{"formula": "α-cristobalite SiO₂(101) surface with a single-silanol density of 4.9 nm⁻²", "case": "reaction O-HfI3* + H2O + H2O → O-HfI2(OH)* + HI + H2O (co-reactant's ligand exchange; following O-H* + HfI4 → O-HfI3* + HI; the grafted Hf is bonded to one O and one OH of the surface), 1.63 nm² simulation cell", "xc": "r2SCAN+rVV10", "zero-point correction to the co-adsorption energy of both molecules before reaction [eV]": 0.24, "zero-point correction to ΔE_rxn, from the separated reactants to the separated products [eV]": -0.08}